Simulation summary

r2SCAN predicts that CaMoN2 (R3m) has a formation energy from the elements of -1.0 eV per atom.

r2SCAN gives TiTc2O6 (C2/m) a calculated band gap of 0.9 eV.